DFT results

We ran r2SCAN on β-Ga2O3 (C2/m) with W on 8.33% of the Ga sites (3.2×10²¹ cm⁻³) (periodic array of neutral dopants, site beside 6 O, at the undoped r2SCAN lattice, site symmetry m, no spin-orbit coupling) (remark: not checked against measurements; dopant states pin the Fermi level, so the carrier count is an estimate) and found that its shift of the valence band edge on doping (aligned at the host's cores) is -0.099 eV, its spectral weight kept by the valence band edge is 96 %, its share of the valence band edge on W is 0.2 %, its spin splitting of the valence band edge (minority minus majority) is 0.040 eV, its shift of the conduction band edge on doping (aligned at the host's cores) is 0.209 eV and its spectral weight kept by the conduction band edge is 72 %.

When GaAs (F-43m) with Si on 3.7% of the Ga sites (8.1×10²⁰ cm⁻³) (periodic array of neutral dopants, at the undoped r2SCAN lattice, no spin-orbit coupling) is calculated with HSE06 on r2SCAN geometries (remark: not checked against measurements), the shift of the valence band edge on doping (aligned at the host's cores) is -0.065 eV, the spectral weight kept by the valence band edge is 98 %, the share of the valence band edge on Si is 0.4 %, the shift of the conduction band edge on doping (aligned at the host's cores) is -0.223 eV, the spectral weight kept by the conduction band edge is 79 % and the share of the conduction band edge on Si is 7.8 %.